First-principles data

formula & case & functional & remark & segregation energy at the most favourable site relative to the corresponding bulk TiSi$_2$ site, negative if bound [eV] \\
\hline
substitutional Ni (on Si) at the (011) twin interface in Strukturbericht C54 TiSi$_2$ & 0.88 solute atoms per nm², with a the shortest axis and c the longest & PBEsol & not checked against measurements & -0.53 \\